We ran DFT (r2SCAN) on GeO2 (I-42d) and found that its density is 3.62 g/cm³, its energy above competing phases is 73 meV/atom and its cohesive energy is 4.93 eV/atom. As measured, GeO2 (phase not stated) has a cohesive energy of 340.9 kcal/mol (atomization energy per formula unit). As measured, GeO2 (rutile, P42/mnm) has a density of 6.2777 g/cm³ (298 K, X-ray density).
We ran r2SCAN+D4 on S4N4 (I-4m2) and found that its density is 1.93 g/cm³. In the lab, S4N4 (monoclinic, P21/c) shows a density of 2.24 g/cm³ (291 K).
We ran DFT (r2SCAN) on CuTaO3 (R-3c) and found that its density is 8.83 g/cm³, its energy above competing phases is 82 meV/atom and its cohesive energy is 6.31 eV/atom.
We ran r2SCAN+rVV10 on Li2Si5O11 (Aem2) and found that its density is 2.48 g/cm³, its energy above competing phases is 14 meV/atom and its cohesive energy is 6.20 eV/atom.
When Cd2SrGe2 (I4/mmm) is calculated with DFT (r2SCAN), the density is 6.35 g/cm³, the energy above competing phases is 16 meV/atom, the cohesive energy is 2.70 eV/atom and the states at Fermi level is 0.40 per eV per atom. In experiments on it, the density is 6.28 g/cm³ (ThCr2Si2 type, X-ray density, X-ray diffraction).
We ran r2SCAN+rVV10 on SnCu4Ti (F-43m) and found that its density is 8.41 g/cm³, its energy above competing phases is 90 meV/atom, its cohesive energy is 4.20 eV/atom and its states at Fermi level is 0.40 per eV per atom.
When SrPo6Te2 (P21) is calculated with DFT (r2SCAN), the density is 7.65 g/cm³, the energy above competing phases is 44 meV/atom and the cohesive energy is 2.58 eV/atom.
When CuSe (Pmmn) is calculated with r2SCAN+rVV10, the density is 6.50 g/cm³, the cohesive energy is 3.49 eV/atom and the states at Fermi level is 0.49 per eV per atom. Experiment gives CuSe (P63/mmc) a cohesive energy of 603 kJ/mol (heats of formation). Experiment gives CuSe (klockmannite, P63/mmc) a density of 5.99 g/cm³ (natural mineral).